formula; space group; case; theory; remark; result
CoCu; P-6m2; -; GGA-PBEsol; -; "density of states within about 0.2 eV of the Fermi energy 1.035 states/eV per atom; mean carrier speed at the Fermi energy 3.193 10⁵ m/s; spin polarisation in the vicinity of the Fermi level -68.22 %; maximum atom-resolved spin moment 1.709 μB; Hill shear modulus 74.59 GPa; Young's modulus (Voigt–Reuss–Hill average) 199.4 GPa"
rock-salt ZrN; -; -; revPBE; -; "density of states within about 0.2 eV of the Fermi energy 0.325 states/eV per atom; mean carrier speed at the Fermi energy 10.36 10⁵ m/s"
MnVO4; Cmmm; (100) surface, 6.3 Å film; RPBE; -; "density of states within about 0.2 eV of the Fermi energy 0.296 states/eV per atom; spin polarisation in the vicinity of the Fermi level 99.81 %; maximum atom-resolved spin moment 2.969 μB"
CoPdNi; P3m1; -; GGA-PBEsol; -; "density of states within about 0.2 eV of the Fermi energy 1.197 states/eV per atom; mean carrier speed at the Fermi energy 3.066 10⁵ m/s; spin polarisation in the vicinity of the Fermi level -71.36 %; Hill shear modulus 95.62 GPa; Young's modulus (Voigt–Reuss–Hill average) 250.1 GPa; elastic constant C11 372.3 GPa"
(0001)-oriented 4H hexagonal Ag surface; -; 7.0 Å thick film; GGA-PBE; doubtful; density of states within about 0.2 eV of the Fermi energy 0.305 states/eV per atom
(100)-oriented PtNiSi2 surface; Pmn21; 7.0 Å thick film; DFT-LDA; -; density of states within about 0.2 eV of the Fermi energy 0.406 states/eV per atom
Ru2GeSi; -; (100) surface slab, approximately 10 Å thick, with Pb on the outermost Ge sites; r²SCAN; -; density of states within about 0.2 eV of the Fermi energy 0.750 states/eV per atom
(010)-oriented CoPtNi surface; Imm2; 3.6 Å thick film; GGA-PBEsol; -; "density of states within about 0.2 eV of the Fermi energy 1.523 states/eV per atom; spin polarisation in the vicinity of the Fermi level -74.97 %; maximum atom-resolved spin moment 2.022 μB"
(11-20)-oriented hexagonal MnNiGe surface; P63/mmc; 6.1 Å thick film; DFT-LDA; -; "density of states within about 0.2 eV of the Fermi energy 0.881 states/eV per atom; spin polarisation in the vicinity of the Fermi level -20.75 %; maximum atom-resolved spin moment 3.705 μB"
(110)-oriented HfZrN2 surface; P4/mmm; 4.5 Å thick film; GGA-PBEsol; -; density of states within about 0.2 eV of the Fermi energy 0.462 states/eV per atom
(001)-oriented Cr surface; Im-3m; 7.0 Å thick film; r²SCAN; doubtful; density of states within about 0.2 eV of the Fermi energy 1.630 states/eV per atom
1T-TiTe2; P-3m1; atomically thin sheet, 1L nanosheet; PW91; -; density of states within about 0.2 eV of the Fermi energy 0.498 states/eV per atom
fcc Rh; -; -; r²SCAN; -; "density of states within about 0.2 eV of the Fermi energy 1.271 states/eV per atom; mean carrier speed at the Fermi energy 6.290 10⁵ m/s"
(110)-oriented RuNiAl2 surface; P4/mmm; 8.4 Å thick film; DFT-LDA; -; density of states within about 0.2 eV of the Fermi energy 0.541 states/eV per atom
(100)-oriented LuOs2Si2 surface; I4/mmm; 4.1 Å thick film; GGA-PBEsol; -; density of states within about 0.2 eV of the Fermi energy 0.985 states/eV per atom
(010)-oriented PtGe2 surface; Pnnm; 6.2 Å thick film; optB88-vdW; -; density of states within about 0.2 eV of the Fermi energy 0.572 states/eV per atom